Calculated properties

Cu3AsP2Cl2 in Fmm2, at 3 GPa; PBE; lattice parameter a: 6.437 Å; length of lattice vector b: 7.996 Å; c: 12.19 Å; volumetric mass density: 4.216 g/cm3; mean nearest-neighbour distance: 2.279 Å; shortest As–neighbor distance in the first coordination shell: 2.290 Å
zirconium(IV) selenide in P42/nmc, no. 137; GW (G₀W₀@PBE); theoretical E_gap: 0.99 eV [measured: ZrSe2 (phase not stated): band gap = 1.2 eV (single crystal, 298 K, indirect, E perpendicular to c, optical transmission)]
scandium aluminum arsenide ScAlAs2 in I41/amd, no. 141; MACE-MPA-0 (machine-learned potential); average volume per atom: 19.8 Å3/atom
HfWO5 in I4mm; PBE; formation energy from the elements: -2.58 eV/atom
hafnium zirconium titanium selenide HfZrTi2Se8 in P3m1, no. 156, +1% biaxial strain in the (0001) plane; r2SCAN+D3(BJ); lattice parameter a: 3.700 Å; c: 24.21 Å; volumetric mass density: 5.770 g/cm3; mean nearest-neighbour distance: 2.623 Å; shortest Ti–neighbor distance in the first coordination shell: 2.584 Å; distance from Ti to its farthest first-shell neighbor: 2.584 Å
Mg3FeAl9As5 in P-62m; PBE; magnetic moment: 0.00 μB per atom
H12CuPbN2O6 in P-1, no. 2; r2SCAN+D3(BJ); volumetric mass density: 3.950 g/cm3; mean nearest-neighbour distance: 1.098 Å; lattice parameter a: 4.797 Å; length of lattice vector b: 5.685 Å; c: 6.701 Å; average nearest-neighbor distance at the 6-coordinate Pb site: 2.181 Å
niobium tungsten sulfide NbW3S8 in Imm2, no. 44, -1% biaxial strain in the (010) plane; r2SCAN+D3(BJ); average volume per atom: 17.9 Å3/atom
L12 Cu3Au in Pm-3m, no. 221, on the lattice of Co3Au; AM05; DOS near E_F (about ±0.2 eV): 0.267 states/eV per atom; Fermi velocity averaged over the Fermi surface: 8.939 10⁵ m/s; G_VRH: 65.27 GPa; aggregate Young's modulus Y (VRH): 178.5 GPa; elastic tensor component C11: 259.4 GPa; elastic tensor component C12: 206.7 GPa [measured: unstrained Cu3Au (L1_2, Pm-3m): C12 = 135 GPa (single crystal, 298 K); unstrained Cu3Au (fcc, Fm-3m): Young's modulus = 114.74 GPa (polycrystal); unstrained Cu3Au (fcc, Pm-3m): C11 = 190.7 GPa (single crystal, ordered)]
indium gallium telluride InGa3Te4 in P3m1, no. 156, +0.5% uniaxial strain along [1-100]; HSE06@PBE; theoretical E_gap: 0.61 eV
mercury aluminum oxide HgAlO2 in R-3m, no. 166; rVV10; DOS near E_F (about ±0.2 eV): 0.374 states/eV per atom; Fermi velocity averaged over the Fermi surface: 3.589 10⁵ m/s
SnSi7C8 in Pm, no. 6, +4.5% shear strain between [010] and [001]; GFN1-xTB (tight binding); theoretical E_gap: 2.02 eV